Compound	Case	Method	Remark	Shortest cell edge in the pseudocubic setting [angstrom]	Intermediate edge length of the pseudocubic cell [angstrom]	Longest edge of the pseudocubic cell [angstrom]
antipolar orthorhombic (Pbca) HfO2 with Zr on 75% of the cation sites	stress-free, one quasi-random Zr24Hf8O64 cell	r2SCAN	-	5.035	5.089	5.259
tetragonal (P42/nmc) Hf0.5Zr0.5O2 with Ga on 12.5% of the cation sites and compensating vacancies on 3.12% of the O sites	clamped to the polar phase's (001) plane at -2% biaxial strain, in its own lowest orientation, one quasi-random Hf14Zr14Ga4O62 cell	LDA	not checked against measurements; the tetragonal cell is distorted, and is tetragonal only on average	4.875	5.071	5.088
antipolar Pbca phase of Hf0.5Zr0.5O2 with 12.5% of the cations replaced by Al, another 6.25% by Si and 3.12% of the O atoms removed for charge compensation	zero pressure, one Hf13Zr13Al4Si2O62 SQS	r2SCAN	not checked against measurements	4.966	5.069	5.168
t-Hf0.5Zr0.5O2:Ba (P42/nmc) with 3.12% Ba on the cation sublattice and 1.56% charge-compensating V_O on the O sublattice	-2% biaxial strain relative to the polar phase's (001) plane, lowest-energy orientation for this phase, one Zr16Hf15BaO63 SQS cell	r2SCAN+rVV10	not checked against measurements; the tetragonal cell is distorted, and is tetragonal only on average	4.942	5.167	5.196